Simulation summary

| Crystal | Symmetry | System | Method | Remark | Result |
|---|---|---|---|---|---|
| β-gallium(III) oxide | - | tantalum atom occupying a gallium lattice site (Ta(Ga)), on the Ga site with 6 O neighbours at a mean 2.00 Å, net spin 0 μB at charge +2 and 1 μB at charge +1 | DFT-r2SCAN | one charge would lose its carrier to a band; the host also self-traps holes; such barriers missed their lab check, and real ones can be far lower | classical hole capture barrier at charge +1 from the configuration coordinate diagram 1.15 eV |
| amorphous indium zinc oxide with an atomic In:Zn ratio of 2:1 | - | 24 Zn atoms, defect-free, quenched sample 7 | DFT-r2SCAN | not checked against measurements; a learned potential made the glass | standard deviation of per-atom Zn 1s binding-energy shifts in the initial-state approximation 0.14 eV; lowest Zn 1s binding energy relative to the mean over Zn atoms (initial state) -0.26 eV; highest Zn 1s binding energy shift from the atoms' average in the initial-state approximation 0.26 eV |
| ZrN | Fm-3m | B migration by the interstitial mechanism, at rest B takes a site of N and pushes that atom out | PBEsol on rescaled r²SCAN geometries | not checked against measurements | classical energy barrier to three-dimensional migration (no ZPE) 2.41 eV; migration energy Em for three-dimensional diffusion including r2SCAN ZPE 2.38 eV |
| first transition state in the aqueous cleavage of the Si-Si bond of Si(OH)3-Si(GeH3)3 (a cluster model of SiGe) by HF2⁻ | - | 3 further explicit waters, etchant at 1 mol/L, associative path; at this point: Si-F forms | B3LYP-D4/C-PCM | - | Si–Si(leaving group) distance 2.331 Å; absolute value of the imaginary frequency 155 1/cm; silicon–fluorine separation along the forming bond 2.300 Å; ∠(forming bond, bond to LG) 78 deg |
| N at a subsurface interstitial site of the Al/Rh-terminated RhAl(110) surface | - | 1.3 N atoms/nm², most stable site 2.15 to 4.3 Å deep | r²SCAN+rVV10 on rescaled rev-vdW-DF2 geometries | the same calculation in rev-vdW-DF2 missed its lab check on pure metals | ΔE_abs for NH₃(g) → N(abs) + 3/2 H₂(g) (negative if exothermic) 3.76 eV; energy relative to the adsorbed state N* 2.63 eV |
| bare (-111) surface of monoclinic HfO₂ | - | C atom (in C2H5; bonded to 3 H and C) of the adsorbed product of the step GaEt3 → GaEt2* + Et*, coverage 0.76 per nm² | r²SCAN on r²SCAN+rVV10 geometries | the product may have lower forms | Bader atomic charge q(C) in the electronic ground state 0.02 e; final-state partial charge on C from Bader analysis, including the charge of the core hole -1.07 e; change in adsorbate Bader electron population from the ground state to the core-hole state (overestimates electron transfer) 0.19 |
| the reaction Mo((CH3)3CN)2(N(CH3)2)2(g) + 2 SiH4(g) → MoSi2(s) + 2 (CH3)3CNH2(g) + 2 CH3NCH2(g) + 3 H2(g) | - | - | r²SCAN+rVV10//rev-vdW-DF2 | this method missed its lab check, putting depositions too far uphill | electronic energy of reaction -1.00 eV; reaction free energy at 200 °C with each gas at 1 bar -3.53 eV; reaction free energy at 300 °C with each gas at 1 bar -4.04 eV; reaction free energy at 400 °C with each gas at 1 bar -4.56 eV |
| H-Si(111) surface with each top Si atom singly terminated | - | etch step Br2(g) → Br (on a further Si) + Br (on a further Si), with the surface's Si-Si parted, and Si-H formed (the first reaction of Br2 near the Ge-Si back bond of (*Si)GeBr3), 1.15 nm² cell | r²SCAN+rVV10 | not checked against measurements | adsorption energy ΔE_ads of the unreacted species (more negative = more strongly bound) -0.38 eV; reaction energy from separated reactants to product -0.05 eV |
| elementary step Al(C₂H₅)F₂* → AlF₂* + C₂H₅* on the Al-terminated D0₂₃-ZrAl₃(110) slab | - | - | harmonic transition-state theory on RPBE//rev-vdW-DF2 | - | log10 of the forward rate constant in s⁻¹ at 200 °C 7.6; log10 of the forward rate constant in s⁻¹ at 300 °C 8.5; log10 of the forward rate constant in s⁻¹ at 400 °C 9.1; log10 of the reverse rate coefficient in s⁻¹ per surface site at 300 °C, for unit coverages of the reacting species 10.5; log₁₀ of the surface reaction probability per collision from the gas phase at 300 °C 0.0 |
| zincite (zinc oxide) | - | silver–vacancy defect pair (Ag(Zn)–V(Zn)), charge 0, spin 1/2, about Cs symmetry, nucleus: Zn with 4 O at 1.94 to 2.01 Å, 2.01 Å from the atom with the most spin, mean of 2 alike | DFT-HSE06 | the isotropic part lacks core polarization | smallest-magnitude principal value of the ⁶⁷Zn hyperfine tensor -14.5 MHz; intermediate-magnitude principal value of the ⁶⁷Zn hyperfine tensor -15.7 MHz; largest-magnitude principal value of the ⁶⁷Zn hyperfine tensor -19.4 MHz |
| additional O atom in a-Ti₄₇N₃₃O₂₀ | - | in one cell, at the most stable site, with nearby atoms Ti 1.97, Ti 1.98, Ti 2.08, Ti 2.19 Å away, without zero-point energy | RPBE on rescaled r²SCAN geometries | not checked against measurements; the glass itself settled at a site, which makes this unsure; a most stable site has a host atom moved to another place, and a lower one may have been missed; a learned potential made the glass | solution energy per atom at the energetically most favourable site, relative to spin-triplet O₂(g) -4.52 eV |
| reaction SiH2SiH2* → 2 SiH2* on Ni-terminated δ-Ni2Si(100) (axes b < a < c) precovered with 2.9 PF3 per nm² | - | 1.05 nm² cell | RPBE//rev-vdW-DF2 | not checked against measurements; the layer rearranges into a higher form than its reference, and a lower one may exist | reaction energy at infinite separation of the adsorbed species 0.21 eV |